Computed values

formula & symmetry & case & functional & remark & ⁶⁷Zn isotropic hyperfine interaction A$_{iso}$ [MHz] & ⁶⁷Zn dipolar hyperfine coupling T (A∥ = a$_{iso}$ + 2T) [MHz] \\
\hline
wurtzite ZnO & P63mc & Fe on Zn's site, charge +1, spin 5/2, about C3v symmetry, nucleus: Zn with 4 O at 1.95 to 2.04 Å, 3.24 Å from the atom with the most spin, mean of 3 alike & HSE & the isotropic part lacks core polarization & 0.30 & 0.19 \\
IGZO (InGaZnO$_4$) & P2/m & $\mathrm{Ag_{Ga}}$ center, Ga and Zn ordered in rows, charge -1, spin 1/2, about Cs symmetry, nucleus: Zn with 5 O at 2.00 to 2.13 Å, 3.12 Å from the atom with the most spin, mean of 2 alike & r2SCAN on HSE06 geometries & the isotropic part lacks core polarization & -5.51 & 0.17 \\